First-principles data

Formula & Symmetry & Case & Theory & ⟨dNN⟩ [angstrom] & Film thickness measured between the outermost atomic centers [angstrom] & Smallest interatomic separation [angstrom] \\
\hline
LaYAu4 (110) & P4/mmm, #123 & 10.6 Å film & r²SCAN & 2.989 & 8.503 & 2.922 \\
FeRhPd & P4/nmm & (100) surface, 6.7 Å film & PBEsol & 2.500 & 5.361 & 2.448 \\
V4Pd5 & I4/mmm & (001) surface, 7.4 Å film & r²SCAN & 2.503 & 5.665 & 2.348 \\
Nb5Mo4Co (110) & P4/mmm, #123 & 4.5 Å film & r²SCAN & 2.538 & 2.110 & 2.401 \\